First-principles data

step HCOOH* → COOH* + H* on TMM-precovered Ru(0001) (2.9 TMM/nm²), 1.02 nm² cell, tmm: trimethylenemethane by r2SCAN+rVV10//rev-vdW-DF2 (remark: the same calculation in rev-vdW-DF2 missed its lab check on clean surfaces' barriers; the barrier may be far too high, as the top wasn't joined to the reactant; no saddle, as the path falls straight to the products) => activation energy along the proposed path, from the adsorbed reactant 0.57 eV, proposed-path E_max relative to infinitely separated product adsorbates 1.02 eV
near-interface H interstitial in the o-Hf₀.₅Zr₀.₅O₂(100)/a-SiO₂ stack, amorphous SiO₂ layer, 6.4 Å away from interface 1, bonded to 1 oxygen when the charge is +1 and to 1 silicon when it is -1 by HISS (remark: one site in one model; a metastable level in HSE06; the H stays a proton, with its electrons on the stack's own atoms; the same calculation in HSE06 missed its lab check) => trap level Et(+1/0) referenced to EV of orthorhombic Hf₀.₅Zr₀.₅O₂ 5.52 eV
the aqueous oxidation of the Si-Si bond of SiH(SiH3)(OH)-SiH3 (a cluster model of silicon) by H2O2 with HF, 3 further explicit waters, etchant at 1 mol/L, its parts already together, one-step oxidation by ωB97M-V/SMD//B3LYP-D4 (remark: this method missed its lab check) => reactant complex (RC) electronic energy relative to infinitely separated reactants -31.5 kJ mol⁻¹, electronic energy of the transition state relative to the separated reactants (2 Si-O bonds form, Si-Si breaks, O-O breaks and 3 H transfers) 43.0 kJ/mol, electronic energy of the post-reactive complex measured from the reactants at infinite separation -569.8 kJ mol⁻¹
initially bare 4H-SiC(11-20), after adsorbing 3.7 Cl per nm², reaction 1/2 Cl2(g) → Cl(surface), 1.07 nm² cell by HSE06//r2SCAN+rVV10 (remark: r2SCAN+rVV10 missed its lab check on metals) => avg. reaction energy, zero to current coverage -2.11 eV, average reaction energy from 1.9 per nm² to this coverage -2.09 eV